| formula | space group | method | result |
|---|---|---|---|
| thorium silver phosphide (ThAg2P2) | P-3m1, #164 | DFT-r2SCAN | Ag–P nearest-neighbor distance 2.62 Å; Th–P nearest-neighbor distance 2.91 Å |
| intermetallic TaNbMo3 | C2/m, #12 | DFT-r2SCAN | nearest-neighbour Mo–Mo distance 2.74 Å; Nb–Mo nearest-neighbor distance 2.74 Å; Ta–Mo nearest-neighbor distance 2.75 Å |
| rubidium sodium neptunium chloride (RbNaNpCl6) | P-31c, #163 | r²SCAN+rVV10 | Np–Cl nearest-neighbor distance 2.61 Å; Na–Cl nearest-neighbor distance 2.77 Å; Rb–Cl nearest-neighbor distance 3.23 Å |
| K4Ag2AsP | Amm2, #38 | r²SCAN+rVV10 | Ag–P nearest-neighbor distance 2.44 Å; Ag–As nearest-neighbor distance 2.54 Å; nearest-neighbour K–K distance 3.33 Å; K–P nearest-neighbor distance 3.35 Å |
| intermetallic V2Ni5Pt2 | P-1, #2 | DFT-r2SCAN | V–Ni nearest-neighbor distance 2.44 Å; Ni–Pt nearest-neighbor distance 2.49 Å; nearest-neighbour Ni–Ni distance 2.52 Å |
| intermetallic LaIr2Zn4 | P42/mnm, #136 | DFT-r2SCAN | Ir–Zn nearest-neighbor distance 2.57 Å; La–Ir nearest-neighbor distance 3.06 Å |
| SrFeNiP2 | I-4m2 | DFT-r2SCAN | Fe–P nearest-neighbor distance 2.24 Å; Ni–P nearest-neighbor distance 2.24 Å; Sr–P nearest-neighbor distance 3.23 Å |
| ZnN4H8Te | P21 | r²SCAN+rVV10 | N–H nearest-neighbor distance 1.02 Å; Zn–N nearest-neighbor distance 2.07 Å; Zn–Te nearest-neighbor distance 2.57 Å |
| intermetallic CrFe4Rh | F-43m, #216 | DFT-r2SCAN | nearest-neighbour Fe–Fe distance 2.37 Å; Cr–Fe nearest-neighbor distance 2.79 Å; Fe–Rh nearest-neighbor distance 2.79 Å |
| cesium copper gold iodide (Cs2CuAuI6) | I4/mmm, #139 | r²SCAN+rVV10 | Cu–I nearest-neighbor distance 2.48 Å; Au–I nearest-neighbor distance 2.68 Å; Cs–I nearest-neighbor distance 4.09 Å |
| Ni2In-type rubidium sulfide | P63/mmc, #194 | r²SCAN+rVV10 | Rb–S nearest-neighbor distance 3.18 Å; nearest-neighbour Rb–Rb distance 3.62 Å |
| intermetallic MoZn13 | C2/m, #12 | DFT-r2SCAN | nearest-neighbour Zn–Zn distance 2.53 Å; Mo–Zn nearest-neighbor distance 2.61 Å |
| silver copper aluminum telluride (Ag2CuAlTe4) | I-4, #82 | r²SCAN+rVV10 | Cu–Te nearest-neighbor distance 2.53 Å; Al–Te nearest-neighbor distance 2.62 Å; Ag–Te nearest-neighbor distance 2.73 Å |
| intermetallic Ca3Al2 | C2/c, #15 | DFT-r2SCAN | nearest-neighbour Al–Al distance 2.61 Å; Ca–Al nearest-neighbor distance 3.17 Å |
| Tl2ZnCl2F2 | C2/m | r²SCAN+rVV10 | Zn–F nearest-neighbor distance 1.95 Å; Zn–Cl nearest-neighbor distance 2.52 Å; Tl–F nearest-neighbor distance 2.60 Å |
| MgSb2Se4 | C2/m, #12 | r²SCAN+rVV10 | Mg–Se nearest-neighbor distance 2.71 Å; Sb–Se nearest-neighbor distance 2.74 Å |
| intermetallic Sc2IrCu | P4/mmm, #123 | DFT-r2SCAN | Sc–Ir nearest-neighbor distance 2.78 Å; Sc–Cu nearest-neighbor distance 2.80 Å |
| intermetallic Y8RhIn3 | P63mc, #186 | DFT-r2SCAN | Y–Rh nearest-neighbor distance 2.77 Å; Y–In nearest-neighbor distance 3.08 Å |
| intermetallic SrCaAgBi | F-43m, #216 | r²SCAN+rVV10 | Ca–Ag nearest-neighbor distance 3.37 Å; Sr–Ag nearest-neighbor distance 3.37 Å; Sr–Bi nearest-neighbor distance 3.37 Å |
| Hf4Ni15Ga | P4/mmm | DFT-r2SCAN | Ni–Ga nearest-neighbor distance 2.49 Å; nearest-neighbour Ni–Ni distance 2.49 Å; Hf–Ni nearest-neighbor distance 2.59 Å |
| half-Heusler TiPtGe | F-43m | DFT-r2SCAN | Pt–Ge nearest-neighbor distance 2.58 Å; Ti–Pt nearest-neighbor distance 2.58 Å |
| La2Pd4Pt2P | I4/mmm | DFT-r2SCAN | Pt–P nearest-neighbor distance 2.36 Å; Pd–P nearest-neighbor distance 2.37 Å; La–Pt nearest-neighbor distance 3.08 Å |
| Bi6FeP2O14F2 | C2/c, #15 | r²SCAN+U | P–O nearest-neighbor distance 1.51 Å; P–F nearest-neighbor distance 1.60 Å; Fe–O nearest-neighbor distance 1.94 Å; Bi–O nearest-neighbor distance 2.15 Å |
| Tl2PbIn2Br6 | C2/m | r²SCAN+rVV10 | Pb–Br nearest-neighbor distance 3.01 Å; In–Br nearest-neighbor distance 3.16 Å; Tl–Br nearest-neighbor distance 3.23 Å |